Crystal	Symmetry	System	Theory	Result
trigonal SnGa2CdO6	P-3m1, No. 164	ε_biax = -2% in the (0001) plane	PBE+D3(BJ)	strain energy Es 6.315 meV/atom; mean in-plane stress σ∥ (positive = tensile) -4.323 GPa
low cristobalite (SiO2)	-	ε_biax = +2.4% in the (001) plane	non-SCC DFTB (tight binding)	strain energy Es 3.389 meV/atom; mean in-plane stress σ∥ (positive = tensile) 1.629 GPa
rhombohedral ZrLi2TeO6	R3, No. 146	ε_biax = -1.6% in the (0001) plane	GGA-PBE	strain energy Es 4.265 meV/atom; mean in-plane stress σ∥ (positive = tensile) -3.643 GPa
tausonite (TiSrO3)	-	+1.2% strain applied along the [111] axis	DFT-LDA	strain energy Es 1.409 meV/atom; longitudinal stress in uniaxial tension (+) or compression (−) 3.490 GPa
brownmillerite In2Sr2O5	Ima2, No. 46	-0.8% strain applied along the [100] axis	r²SCAN	strain energy Es 0.376 meV/atom; longitudinal stress in uniaxial tension (+) or compression (−) -0.837 GPa
Ga2AlAs2Sb	Imm2	-0.75% uniaxial strain along [100]	r²SCAN	strain energy Es 0.510 meV/atom; longitudinal stress in uniaxial tension (+) or compression (−) -0.834 GPa
tetragonal Al2CuAg	P4mm, No. 99	+1.5% strain applied along the [100] axis	PET-OMat-S (machine-learned potential)	strain energy Es 1.072 meV/atom; longitudinal stress in uniaxial tension (+) or compression (−) 1.398 GPa
monoclinic ordered Sn0.5GeSi1.5N4	C2, No. 5	-2.4% (001) biaxial strain, out-of-plane dimension fixed	GGA-PBE	strain energy Es 21.69 meV/atom; mean in-plane stress σ∥ (positive = tensile) -12.52 GPa
rhombohedral ordered Sc0.5In0.5N	R-3m, No. 166	ε_biax = +1.2% in the (0001) plane	GGA-PBEsol	strain energy Es 4.373 meV/atom; mean in-plane stress σ∥ (positive = tensile) 5.036 GPa
tetragonal LaVO4	I41/amd	+3% biaxial strain in the (100) plane	r²SCAN	strain energy Es 21.44 meV/atom; mean in-plane stress σ∥ (positive = tensile) 7.238 GPa
tetragonal SnPbSeTe	P4/mmm, No. 123	ε_biax = +1.5% in the (001) plane	SCAN	strain energy Es 5.186 meV/atom; mean in-plane stress σ∥ (positive = tensile) 1.764 GPa
monoclinic ordered Mg0.25Hg0.75S0.75Se0.25	Pm, No. 6	+2% (001) biaxial strain, out-of-plane dimension fixed	SevenNet-0 (machine-learned potential)	strain energy Es 6.723 meV/atom; mean in-plane stress σ∥ (positive = tensile) 1.924 GPa
Sn2Si3Ge5	R3m	+1.5% uniaxial strain along [0001], other dimensions held	GGA-PBE	strain energy Es 2.229 meV/atom; longitudinal stress in uniaxial tension (+) or compression (−) 1.877 GPa
orthorhombic ordered Si0.125Ge0.875	Pmm2, No. 25	+1% (001) biaxial strain, out-of-plane dimension fixed	GGA-PBE	strain energy Es 2.324 meV/atom; mean in-plane stress σ∥ (positive = tensile) 1.570 GPa
monoclinic ordered PbHgSe0.5Te1.5	Cm, No. 8	-1.2% strain applied along the [010] axis	GGA-PBE	strain energy Es 0.526 meV/atom; longitudinal stress in uniaxial tension (+) or compression (−) -0.383 GPa
rhombohedral Cu3TeS3Cl	R3m, No. 160	ε_biax = +0.5% in the (11-20) plane	GGA-PBE	strain energy Es 0.309 meV/atom; mean in-plane stress σ∥ (positive = tensile) 0.478 GPa